Calculated properties

1. orthorhombic Cd2ZnO3 (Imm2): DFT-r2SCAN vibrational free energy at 298 K 8 meV per atom
2. triclinic Ti2O(PO4)2 (P-1): DFT-r2SCAN vibrational free energy at 600 K -1 meV per atom
3. rhombohedral CdSnAsP (R3m): r2SCAN+rVV10 vibrational free energy at 200 K 2 meV per atom
4. orthorhombic Ti3VC4 (Cmmm): DFT-r2SCAN vibrational free energy at 600 K 3 meV per atom
5. triclinic GaS2 (P-1): r2SCAN+rVV10 vibrational free energy at 298 K -3 meV per atom